Computed values

With r2SCAN, we obtain for neodymium dititanate (Nd2Ti2O7) (P2_1, No. 4) a K_0 of 160 GPa.
Calculations on MgZn2O3 (Imm2) with r2SCAN yield a K_0 of 141 GPa.
Calculations on ordered Mg0.625Zn0.375Se2 (R-3, No. 148) with r2SCAN yield a K_0 of 59 GPa.
With r2SCAN+U, we obtain for Zn2VO4 (Imma, No. 74) a K_0 of 182 GPa.
Calculations on Pd5SbTe4 (R-3m, No. 166) with r2SCAN yield a K_0 of 105 GPa.
With r2SCAN+U, we obtain for Mg4MnO5 (R-3m, No. 166) a K_0 of 165 GPa.
With PBEsol, we obtain for Sr2OsC2 (Pnma, No. 62) a K_0 of 54 GPa.
With r2SCAN+U, we obtain for CaCu3O4 (Pm-3n, No. 223) a K_0 of 166 GPa.
With r2SCAN, we obtain for SiB (P6_3/mmc, No. 194) a K_0 of 157 GPa.
Calculations on HfTiMoC3 (R-3m, No. 166) with PBEsol yield a K_0 of 291 GPa.
With r2SCAN, we obtain for Tl4BaS7 (Pmn2_1, No. 31) a K_0 of 22 GPa.
Calculations on Zr4BeB7 (P-6m2) with r2SCAN yield a K_0 of 226 GPa.
Calculations on V2SiTe4 (P-1, No. 2) with r2SCAN+rVV10 yield a K_0 of 36 GPa.
Calculations on Mg2BeB3CN (P3m1, No. 156) with r2SCAN yield a K_0 of 188 GPa.
Calculations on TiTa2O6 (P4_2/mnm, No. 136) with r2SCAN yield a K_0 of 211 GPa.
With PBEsol, we obtain for Sc4O5 (I4/m) a K_0 of 171 GPa.
With r2SCAN, we obtain for rubidium auride (RbAu) (Fm-3m, No. 225) a K_0 of 12 GPa.
With r2SCAN, we obtain for silver chloride (AgCl) (P6_3/mmc, No. 194) a K_0 of 52 GPa. Measurements on AgCl (rock salt, Fm-3m) find a bulk modulus of 44.17 GPa (single crystal, from stiffness constants).
Calculations on TiTe3 (P21/m) with r2SCAN+rVV10 yield a K_0 of 35 GPa.
With r2SCAN, we obtain for CdTe2 (Pnnm, No. 58) a K_0 of 42 GPa.
Calculations on NaSc2O3 (P-3m1) with r2SCAN yield a K_0 of 130 GPa.
Calculations on Co4Be3Al (Im-3m) with r2SCAN yield a K_0 of 206 GPa.
Calculations on RhIrSb2S2 (P2_1, No. 4) with r2SCAN yield a K_0 of 140 GPa.
With r2SCAN+rVV10, we obtain for MgAl(BO3)(CO3) (P2/c) a K_0 of 168 GPa.
With r2SCAN, we obtain for CeV4O12 (I4_1/acd, No. 142) a K_0 of 56 GPa.
With r2SCAN+D4, we obtain for ZrNbTe (P4/nmm, No. 129) a K_0 of 52 GPa.
With r2SCAN+rVV10, we obtain for scandium oxyiodide (ScOI) (Pmmn, No. 59) a K_0 of 38 GPa.
With r2SCAN, we obtain for MnGa2S4 (I-4) a K_0 of 45 GPa.
With r2SCAN+rVV10, we obtain for ordered MgSe0.75S0.25 (R3m, No. 160) a K_0 of 53 GPa.
With r2SCAN, we obtain for BaLaO2 (R-3m, No. 166) a K_0 of 96 GPa.
Calculations on MnCo4 (R-3m, No. 166) with r2SCAN yield a K_0 of 184 GPa.
Calculations on Y4Ni3ZrO14 (R-3m) with r2SCAN+U yield a K_0 of 202 GPa.